DFT results

| crystal | system | functional | remark | thermodynamic charge-state transition energy (+3/+1) from the valence band top of InAs [eV] |
|---|---|---|---|---|
| vacant In site near the interface of HfO2 with In-terminated InAs(001) | 1.0 Å deep in InAs from its bottom cation-terminated (001) interface with HfO2 (interface 2), site with 2 As and 2 O nearest neighbors | HISS | one site in one model; the defect moves or rebonds away from this site; the same calculation in HSE06 missed its lab check | 0.50 |